DFT results

* zinc-blende InAs (F4̄3m, No. 216), interstitial magnesium, [defect] = 1×10²⁰ cm⁻³, q = +2, ignoring scattering from mobile carriers: PBEsol (partly with r2SCAN force constants) + T-matrix and Boltzmann transport (remark: the same calculation in r2SCAN missed its lab check on dopants that give free carriers; the defect's scattering is probably a little low; the host's gap nearly or wholly closes in this functional) lattice thermal conductivity at 200 K 21.6 W/(m K), lattice thermal conductivity at 400 K 10.7 W/(m K), lattice thermal conductivity at 600 K 6.90 W/(m K)
* [Y(C₃H₂O₄)₂(H₂O)₅]⁻ dissolved in water, square antiprismatic, singlet, ligand bound by 3 carboxyl O; ligand, in any protonation state: malonate: ωB97M-V/SMD//B3LYP-D4 with no outer waters HOMO energy -9.725 eV, LUMO energy (may be a diffuse state) 0.593 eV, continuum solvation energy -473.6 kJ/mol, dipole moment (about the center of mass) 21.19 D
* α-cristobalite SiO2(101) with 4.9 single silanols per nm², surface O atom (bonded to Si, and to Ge of the adsorbate; 0.1 Å above the adsorbate-free surface's top heavy atom) beside the adsorbed product of the step O-Ge(OMe)3* + Sb(SiMe3)3 → O-Ge(OMe)2(Sb(SiMe3)2)* + SiMe3(OMe) (earlier: Ge(OMe)4 binds at O-H and loses OMe as MeOH), coverage 0.61 per nm²: r2SCAN on r2SCAN+rVV10 geometries (remark: the product may have lower forms; less sure, as electrons probably drifted into a level that the hole pulls down) Bader charge of O (with the core hole, counting its charge) -0.84 e
* TaSi₂ (P6₂22, No. 180), freestanding 0.65-nm-diameter nanowire oriented along the [0001] direction, 15 atoms per unit cell, composition Ta₅Si₁₀: RPBE on rescaled r2SCAN geometries (remark: partly reconstructed from the ideal cut) density of states at the Fermi level 0.250 states/(eV atom)
* cubic BAs (F-43m), Te on As's site, with the pure elements as reservoirs: rev-vdW-DF2 with HSE06 band edges (remark: not checked against measurements) formation energy with Fermi level in mid gap 2.31 eV, most stable charge with Fermi level in mid gap 1 e
* TS of the addition channel leading to MoO(OH)BrCl₂ in the gas-phase reaction of MoO₂Cl₂ with HBr, on the singlet surface: ωB97X-D3(BJ) magnitude of the imaginary frequency 952 cm-1, total Hirshfeld charge on the first reactant's atoms 0.17 e
* Ga-Zn-O in the amorphous phase (Ga:Zn at. ratio 1:1), Zn atom (bonded to 4 O at 1.96 to 2.12 Å), defect-free quenched configuration #8: r2SCAN with semicore states (remark: such values missed their lab check; a learned potential made the glass) quadrupole coupling C_Q of ⁶⁷Zn -18.4 MHz
* cerium-doped P6₃mc ZnO with 2.08% substitution on the zinc sublattice (8.8×10²⁰ dopant atoms/cm³), periodic neutral dopants, r2SCAN lattice of the undoped material, dopant site symmetry m, SOC not included: LAK on r2SCAN geometries (remark: not checked against measurements; another form is close in energy, and other methods may prefer it; the relaxation didn't fully converge) magnetic moment per dopant 1 μB, magnetic moment on Ce 0.97 μB, magnetic moment on Ce's neighbors -0.04 μB